First-principles data

[optB88-vdW] Ta2PtPd in Cmmm (remark: doubtful: it includes the strain energy of another functional's geometry): E_f = -0.5 eV per atom